{"compound": "Cs2Mn3Te4", "space_group": "Ibam", "system": "at 300 K", "method": "r2SCAN+rVV10", "upper cut-off frequency enclosing 50% of the integrated spectral thermal conductivity κ(ω) for 100 nm grains [cm⁻¹]": 34, "upper cut-off frequency enclosing 90% of the integrated spectral thermal conductivity κ(ω) for 100 nm grains [cm⁻¹]": 73}
{"compound": "Mg2Si5N8", "space_group": "Cc", "method": "r2SCAN meta-GGA", "dν/dP of the highest-wavenumber mode [cm-1/GPa]": 7.0, "Grüneisen parameter of the highest-frequency mode": 1.08, "minimum mode Grüneisen parameter for frequencies at or above 50 cm-1": -4.2, "elastic bulk modulus [GPa]": 165}
{"compound": "CuFO3V", "space_group": "P-1", "method": "r2SCAN meta-GGA", "remark": "without LO-TO splitting", "highest-frequency Γ mode without LO–TO splitting [cm⁻¹]": 982}
{"compound": "B2Be2CaFNaO6", "space_group": "Cc", "method": "r2SCAN meta-GGA", "remark": "signs depend on the cell's orientation", "piezoelectric polarisation per unit strain, e11 [C/m2]": -0.13, "piezoelectric polarisation per unit strain, e12 [C/m2]": 0.01, "piezoelectric polarisation per unit strain, e13 [C/m2]": 0.01, "piezoelectric polarisation per unit strain, e15 [C/m2]": -0.23, "piezoelectric polarisation per unit strain, e24 [C/m2]": 0.23, "piezoelectric polarisation per unit strain, e26 [C/m2]": -0.07}
{"compound": "colquiriite LiCAF", "method": "r2SCAN meta-GGA", "root-mean-square displacement of Li along one axis at 0 K [Å]": 0.085, "root-mean-square displacement of Ca along one axis at 0 K [Å]": 0.048, "root-mean-square displacement of Al along one axis at 0 K [Å]": 0.046, "root-mean-square displacement of F along one axis at 0 K [Å]": 0.062}
{"compound": "F2O4Pb2Se", "space_group": "C2/c", "system": "conduction electrons", "method": "HSE06+SOC", "S (600 K, doping 1e+18 cm⁻³) [uV/K]": -723, "S (600 K, doping 1e+19 cm⁻³) [uV/K]": -525, "S (600 K, doping 1e+20 cm⁻³) [uV/K]": -328, "S (600 K, doping 1e+21 cm⁻³) [uV/K]": -142}
{"compound": "LiYMo2O8 (lithium yttrium molybdate)", "space_group": "P-1", "system": "p-type transport", "method": "r2SCAN+SOC", "remark": "The holes are so heavy that they may hop rather than move in bands, which the calculation assumes", "S (300 K, doping 1e+18 cm⁻³) [uV/K]": 759, "S (300 K, doping 1e+19 cm⁻³) [uV/K]": 560, "S (300 K, doping 1e+20 cm⁻³) [uV/K]": 362, "S (300 K, doping 1e+21 cm⁻³) [uV/K]": 164}
{"compound": "Ga2N4Sr3", "space_group": "C2/c", "method": "r2SCAN meta-GGA", "largest phonon frequency in the Brillouin zone [cm⁻¹]": 650, "highest long-wavelength LO phonon frequency ωLO [cm⁻¹]": 650, "average phonon frequency ⟨ω⟩ [cm⁻¹]": 283, "Debye temperature ΘD based on the mean phonon frequency ⟨ω⟩ [K]": 544, "largest gap in the phonon spectrum [cm⁻¹]": 12, "zero-point energy (ZPE) [meV/atom]": 52.7}
{"compound": "KHoBeF6", "space_group": "P21/m", "system": "K 2p core level, reference: potassium, in space group 229", "method": "r2SCAN meta-GGA", "VBM-referenced binding energy (BE) [eV]": 289.65, "ΔBE [eV]": -4.95, "initial-state shift [eV]": -7.15, "final-state contribution to the CLS [eV]": 2.19}
{"compound": "AgF3Ni", "space_group": "Cmcm", "method": "r2SCAN+U", "average on-site force constant of Ag [N/m]": 57, "average on-site force constant of Ni [N/m]": 233, "average on-site force constant of F [N/m]": 101}
{"compound": "La2O2(O2)", "space_group": "Amm2", "method": "r2SCAN meta-GGA", "remark": "signs depend on the cell's orientation", "Pockels coefficient r13 [pm/V]": 2.96, "Pockels coefficient r42 [pm/V]": -1.44, "Pockels coefficient r33 [pm/V]": 1.37, "Pockels coefficient r51 [pm/V]": 1.20, "Pockels coefficient r23 [pm/V]": 0.28}
{"compound": "Ga4O8Si", "space_group": "C2/m", "method": "r2SCAN meta-GGA", "remark": "without LO-TO splitting", "highest-frequency Γ mode without LO–TO splitting [cm⁻¹]": 870}